HSE06-D3(BJ)//r²SCAN+rVV10 predicts that the reaction Mo(CO)5* + H2 → Mo(CO)4(H2)* + CO on Si(100)-(2×1), with one H on each dimer atom, carrying the product of Mo(CO)6 → Mo(CO)5* + CO (1.18 nm² surface unit cell) (remark: not checked against measurements; a lower path may exist; the ligand could probably leave far faster unaided) has an activation energy from the adsorbed state of 1.45 eV and an E<sub>TS</sub> − E(separated reactants) of 1.36 eV.